First-principles data

Q: What does G₀W₀@r2SCAN, with the vacuum from r2SCAN give for the (010) face of AlCaGeN$_{3}$ [Cc]?
A: The one-shot GW electron affinity at the most stable facet is 1.02 eV and the E$_{vac}$ − E$_{VBM}$ (G0W0, lowest-energy surface) is 5.25 eV.